First-principles data

monoclinic GaIn2As3 in C2/m, -1% biaxial strain in the (001) plane by vdW-DF-cx → electronic density of states near the Fermi level (within about 0.4 eV) 0.312 states/eV per atom
rhombohedral Ga2Co4MnV in R3m, R3m order with 75% unlike pairs by r²SCAN (remark: doubtful) → electronic density of states near the Fermi level (within about 0.4 eV) 0.509 states/eV per atom, spin polarization P close to the Fermi level 35.85 %, highest spin magnetic moment among all atomic sites 3.302 μ_B, total energy with respect to the R-3m configuration with 100% unlike-atom pairs 31.33 meV/atom